| compound | space group | case | theory | remark | result |
|---|---|---|---|---|---|
| tetragonal Al3Os4Si | P4/mmm | using the Fe4Al3Si cell parameters | DFT-HSE06 | doubtful: a control may not isolate what it is meant to, or may not be quite as described | near-Fermi-level density of states (DOS, window half-width ≈ 0.2 eV) 0.389 states/eV per atom |
| tetragonal PbGe9 | I-4m2 | - | DFT-r2SCAN | - | near-Fermi-level density of states (DOS, window half-width ≈ 0.2 eV) 0.042 states/eV per atom |
| MnCoPtNi | Pmmm | +1.5% biaxial strain in the (001) plane | WC | - | near-Fermi-level density of states (DOS, window half-width ≈ 0.2 eV) 1.218 states/eV per atom; average Fermi velocity 2.709 10⁵ m/s; spin polarization ratio near the Fermi energy -23.76 %; largest atomic spin magnetic moment 3.316 μ_B |
| orthorhombic NiTaHfSi3 | Amm2 | - | DFT-HSE06 | - | near-Fermi-level density of states (DOS, window half-width ≈ 0.2 eV) 0.312 states/eV per atom; arithmetic mean of the Voigt and Reuss shear moduli 75.93 GPa; Hill Young's modulus E_H 196.2 GPa; polycrystalline Poisson's ratio ν (Hill average) 0.292; longitudinal wave velocity of the polycrystalline aggregate 5.316 km/s; speed of sound (shear waves, polycrystal) 2.883 km/s |
| tetragonal CuIrSr2C | P4/mmm | - | DFT-PBEsol | - | near-Fermi-level density of states (DOS, window half-width ≈ 0.2 eV) 0.366 states/eV per atom; arithmetic mean of the Voigt and Reuss shear moduli 35.89 GPa; Hill Young's modulus E_H 92.19 GPa; second-order elastic constant C11 118.2 GPa; second-order elastic constant C12 19.19 GPa; second-order elastic constant C13 17.20 GPa |
| rhombohedral In2Y2S | R-3m | biaxial ε_∥ = +2%, (0001) plane | DFT-r2SCAN | - | near-Fermi-level density of states (DOS, window half-width ≈ 0.2 eV) 0.598 states/eV per atom; E_strain 5.458 meV/atom; average in-plane stress (tensile positive) 1.586 GPa |
| AlPd2Ga | Cmcm | - | r2SCAN+SOC | - | near-Fermi-level density of states (DOS, window half-width ≈ 0.2 eV) 0.300 states/eV per atom |
| SnFe3Ge2 | P6/mmm | -1% uniaxial strain along [11-20] | DFT-PBEsol | - | near-Fermi-level density of states (DOS, window half-width ≈ 0.2 eV) 1.046 states/eV per atom; spin polarization ratio near the Fermi energy -65.51 %; largest atomic spin magnetic moment 1.258 μ_B; E_strain 0.829 meV/atom; uniaxial stress (tension positive) -1.851 GPa |